Calculated properties

We ran DD-r²SCAN on the Ga_Hf–Ta_Hf complex in ordered Hf0.5Zr0.5O2 (Pc, No. 7) (an ordered alloy, in its lowest form at each charge) (remark: not checked against measurements) and found that its relaxation volume in charge state 0 is -4.6 Å3, its slope of the defect formation energy versus biaxial strain in the (001) plane (tensile positive) for charge state 0 is 71 meV/% and its strain derivative of the defect formation energy under uniaxial tension along [100], charge state 0 is -14 meV/%.